First-principles data

one Ru adatom on the Cu(110) surface biaxially compressed by 1.5% by GGA-PBEsol (remark: the same calculation in r2SCAN+rVV10 missed its lab check on metal adatoms) -> adsorption energy relative to the free atom (negative = bound) -5.121 eV
a single Ag adatom on two layers of pseudomorphic Ag on W(110) by RPBE (remark: the same calculation in r2SCAN+rVV10 missed its lab check on metal adatoms; the added element's arrangement is assumed) -> adsorption energy relative to the free atom (negative = bound) -1.674 eV
single adatom of W on the Ru(0001) substrate capped with one pseudomorphic Ir layer by GGA-PBEsol (remark: the same calculation in r2SCAN+rVV10 missed its lab check on metal adatoms; the added element's arrangement is assumed) -> adsorption energy relative to the free atom (negative = bound) -7.374 eV
Si adatom on Mo(110) by RPBE (remark: not checked against measurements) -> adsorption energy relative to the free atom (negative = bound) -5.143 eV
a single Mo adatom on one layer of pseudomorphic Mo on Ta(110) by GGA-PBEsol (remark: the same calculation in r2SCAN+rVV10 missed its lab check on metal adatoms; the added element's arrangement is assumed) -> adsorption energy relative to the free atom (negative = bound) -5.791 eV
single Rh adatom on Rh(111) with 25% of the surface-layer atoms replaced by Co by r²SCAN+rVV10 (remark: this method missed its lab check on metal adatoms; the added element's arrangement is assumed) -> adsorption energy relative to the free atom (negative = bound) -4.603 eV
a single Cu adatom on Ir(110) by GGA-PBEsol (remark: the same calculation in r2SCAN+rVV10 missed its lab check on metal adatoms) -> adsorption energy relative to the free atom (negative = bound) -4.406 eV
a single Cu adatom on Co(0001) by RPBE (remark: the same calculation in r2SCAN+rVV10 missed its lab check on metal adatoms) -> adsorption energy relative to the free atom (negative = bound) -2.517 eV